First-principles data

| compound | space group | theory | remark | ΔH$_{f}$ [eV atom⁻¹] |
|---|---|---|---|---|
| HfSn3O8 | Pmm2 | GGA-PBE | - | -2.0 |
| CGeSn$_{2}$ | No. 115 | rev-vdW-DF2 | doubtful: it includes the strain energy of another functional's geometry | 0.6 |